According to hybrid DFT (HSE06), Mn2CoAl in F-43m (+1% uniaxial deformation along [001]) has a volume of 13.3 Å³ per atom. At the MACE-MPA-0 (machine-learned potential) level, ordered Mg0.4Zn0.6Te in I-4m2 shows a formation energy of -0.64 eV per atom.